[r2SCAN meta-GGA] Sr2LaGaV2O9 (P-3m1), no spin: density = 6.09 g/cm³, cohesive energy = 5.98 eV/atom, states at Fermi level = 0.441 per eV per atom
[r2SCAN meta-GGA] La5Bi3Al8O24 (R3): density = 7.30 g/cm³, cohesive energy = 6.19 eV/atom